Simulation summary

DFT (PBEsol) gives Zn diffusion along the symmetrical [1-10] tilt boundary (Σ = 3, (112) boundary plane) in body-centred cubic Mo (remark: the same calculation in r2SCAN missed its lab check) an energy of the substitutional Zn above the most stable state of Zn there of 0.00 eV and an energy of the pair of substitutional Zn and a vacancy on Mo sites above the most stable state of Zn there of 2.55 eV. DFT (PBEsol) predicts that migration of zinc in the plane of the coincidence interface between Ir(111) and the Ti-terminated (111) face of TiN (matched at 16:13 surface cells, rotated by 13.9°, TiN strained by 0.8% and 0.8%) (remark: the same calculation in r2SCAN missed its lab check; an idealized interface) has an energy of the substitutional Zn above the most stable state of Zn there of 0.00 eV. DFT (PBEsol) gives Zn diffusion along the coincidence interface of Cu(111) with N-terminated TiN(111) (matched at 4:3 surface cells, rotated by 30°, TiN strained by -2.4% and -2.4%) (remark: the same calculation in r2SCAN missed its lab check; an idealized interface) an energy of the substitutional Zn above the most stable state of Zn there of 0.00 eV and an energy of the pair of substitutional Zn and a vacancy on Cu sites above the most stable state of Zn there of 0.34 eV.